With PBE, we obtain for Ti$_2$Mo$_2$CN in I$\bar{4}$m2 (P = 3 GPa) a mean atomic volume of 12.6 Å3/atom.
With PBEsol, we obtain for Sr2ZrTiO6 in I4/m a mean atomic volume of 12.7 Å3/atom.